DFT results

Calculations on CoCu [P4/nmm] (at 10 GPa) with RPA@PBEsol (remark: doubtful: it includes the strain energy of another functional's geometry) yield an enthalpy relative to the P-3m1 structure of 49.83 meV/atom.